Relaxed structures from a DFT study of the reaction SiH2I2* → SiH2I* + I* on Ni/Si-terminated NiSi(111) precovered with 1.9 Me-amd per nm²

They can include metastable forms and reference structures, such as a clean host or a free molecule. Learned potentials proposed many of the starting structures, and made any amorphous part.

A slab (C12H27N6Ni56Si64), relaxed in rev-vdW-DF2 with the first 68 atoms held:
165
Lattice="12.7812 0 0 -2.3901 12.0786 0 0 0 27.5" pbc="T T F"
Si 12.391 1.375 6
Si 5.402 4.395 6
Si 11.195 7.415 6
Si 4.207 10.434 6
Ni 7.761 0.351 6.214
Ni 0.773 3.371 6.214
Ni 6.566 6.391 6.214
Ni -0.422 9.41 6.214
Si 2.795 2.331 6.349
Si 8.588 5.351 6.349
Si 1.6 8.37 6.349
Si 7.393 11.39 6.349
Si 8.068 2.721 6.425
Si 1.08 5.741 6.425
Si 6.873 8.76 6.425
Si -0.115 11.78 6.425
Ni 10.09 1.681 6.56
Ni 3.102 4.701 6.56
Ni 8.895 7.721 6.56
Ni 1.907 10.74 6.56
Si 5.46 0.657 6.774
Si 11.253 3.677 6.774
Si 4.265 6.697 6.774
Si 10.058 9.716 6.774
Ni 4.741 2.824 7.511
Ni 10.534 5.844 7.511
Ni 3.546 8.863 7.511
Ni 9.339 11.883 7.511
Ni 1.213 1.257 7.78
Ni 7.007 4.277 7.78
Ni 0.018 7.296 7.78
Ni 5.811 10.316 7.78
Si 7.483 0.404 8.517
Si 0.494 3.424 8.517
Si 6.288 6.443 8.517
Si -0.701 9.463 8.517
Ni 8.646 2.4 8.731
Ni 1.658 5.42 8.731
Ni 7.451 8.439 8.731
Ni 0.463 11.459 8.731
Si 10.668 1.36 8.866
Si 3.16 1.75 8.942
Si 3.68 4.379 8.866
Si 8.953 4.77 8.942
Si 9.473 7.399 8.866
Si 1.965 7.789 8.942
Si 2.485 10.419 8.866
Si 7.758 10.809 8.942
Ni 5.182 0.71 9.077
Ni 10.975 3.73 9.077
Ni 3.987 6.749 9.077
Ni 9.78 9.769 9.077
Si 6.345 2.706 9.291
Si -0.643 5.725 9.291
Si 5.15 8.745 9.291
Si -1.838 11.765 9.291
Ni -0.167 1.853 10.028
Ni 5.627 4.873 10.028
Ni -1.362 7.892 10.028
Ni 4.432 10.912 10.028
Ni 9.087 0.286 10.296
Ni 2.099 3.305 10.296
Ni 7.892 6.325 10.296
Ni 0.903 9.345 10.296
Si 8.368 2.453 11.033
Si 1.38 5.472 11.033
Si 7.173 8.492 11.033
Si 0.185 11.512 11.033
Ni 9.531 4.446 11.203
Ni 8.342 10.48 11.21
Ni 3.709 1.454 11.253
Ni 2.544 7.494 11.298
Si 5.742 0.404 11.385
Si 11.557 3.4 11.394
Si 4.575 6.439 11.4
Si 10.369 9.421 11.431
Si 2.857 9.851 11.401
Si 11.017 0.782 11.462
Si 4.027 3.829 11.458
Si 9.824 6.815 11.504
Ni -2.136 11.787 11.54
Ni 6.046 2.753 11.556
Ni -0.928 5.766 11.575
Ni 4.886 8.787 11.552
Si 7.243 4.759 11.77
Si 0.234 7.763 11.788
Si 6.057 10.797 11.754
Si 1.413 1.721 11.872
Ni 0.699 3.939 12.626
Ni -0.462 9.969 12.604
Ni 7.609 0.909 12.659
Ni 6.44 6.991 12.718
Ni 9.919 2.342 12.829
Ni 1.777 11.405 12.782
Ni 2.99 5.387 12.891
Ni 8.744 8.395 12.863
Si 3.44 1.391 13.621
Si 9.272 4.451 13.587
Ni 3.399 9.441 13.585
Si 7.987 10.457 13.59
Ni 11.507 0.478 13.667
Ni 4.533 3.475 13.681
Ni 10.367 6.558 13.732
Si 2.222 7.432 13.658
Si 6.541 2.495 13.855
Si 11.858 2.844 13.919
Ni 6.938 4.697 13.942
Si -0.465 5.481 13.939
Ni 5.625 10.743 13.903
Si -1.704 11.474 13.857
Ni -0.087 7.755 14.004
Si 10.707 8.914 14.003
Si 4.918 5.804 14.088
Si 5.36 8.481 14.116
Si 3.559 11.695 14.13
Ni 1.122 1.705 14.169
Si 1.25 9.719 14.239
Si 9.305 0.535 14.279
Si 2.32 3.687 14.276
Si 8.166 6.609 14.313
H 2.617 5.996 15.943
N 3.035 11.902 15.92
N 1.877 4.043 16.023
N 5.098 5.967 15.974
N 5.644 8.233 15.959
N 1.232 10.344 15.984
H 7.233 0.836 16.21
N 0.954 1.931 16.166
H 4.514 3.968 16.168
H 5.637 10.304 16.182
H -0.02 8.717 16.367
H -2.05 12.026 16.392
C 1.973 11.338 16.522
C 1.996 5.379 16.602
C 5.605 7.047 16.58
C 6.265 0.724 16.721
C 1.214 3.086 16.733
C 5.101 4.709 16.729
H 1.012 5.873 16.676
C 5.977 9.42 16.747
H 5.815 1.727 16.818
H 6.122 4.301 16.827
C 0.261 0.9 16.931
H 7.066 9.53 16.891
C 0.266 9.661 16.859
H 11.962 1.119 17.026
H -0.659 10.245 16.997
H 2.466 5.359 17.599
H 6.461 0.309 17.722
H 4.654 4.844 17.726
H 5.468 9.413 17.724
H 0.706 9.424 17.839
H 0.691 0.763 17.938
C 1.575 11.854 17.885
H 4.199 0.843 17.974
C 6.17 6.915 17.971
H 0.499 11.729 18.045
C 0.779 3.437 18.133
H 0.149 4.339 18.107
H 6.708 5.964 18.068
H 6.87 7.725 18.191
H 0.202 2.636 18.599
H 5.373 6.928 18.733
H 2.101 11.325 18.697
H 1.644 3.666 18.775
